Q: What does r²SCAN on HSE06 geometries give for Ba on Hf's site next to interstitial Cu in monoclinic HfO2 (space group P21/c) (charge 0, spin 1/2, about C1 symmetry, nucleus: Ba with 7 O at 2.35 to 2.62 Å, part of the defect, 3.13 Å from the atom with the most spin) (remark: the sign means little, as η is near 1)?
A: The ¹³⁷Ba nuclear quadrupole coupling constant is -86.7 MHz.